Calculated properties

- single W adatom on Ta(110) with 0.25 ML Pd substituted into the top layer: transition-state theory on r2SCAN+rVV10 (remark: not checked against measurements; the added element's arrangement is assumed; the prefactor is assumed, and may be tenfold off) adatom-surface atom exchange rate per path at 25 °C 0.00010 s⁻¹, adatom-surface atom exchange rate per path at 100 °C 0.21 s⁻¹, adatom-surface atom exchange rate per path at 250 °C 1300 s⁻¹, adatom-surface atom exchange rate per path at 400 °C 170000 s⁻¹